## low-density a-InGaZnO4 (ρ = 5.24 g/cm³), O atom (bonded to 1 In, 2 Ga and 1 Zn; 3.69 Å from the defect) at an O vacancy (charge 0; the missing O was bonded to 1 Ga and 2 Zn; nearest metals Zn at 1.4 Å, Zn at 1.6 Å, Ga at 1.6 Å, Zn at 3.5 Å and Ga at 3.6 Å)
LAK on r²SCAN geometries results
remark: such values missed their lab check; a learned potential made the glass
¹⁷O quadrupole coupling C_Q (eQV_zz/h): 3.61 MHz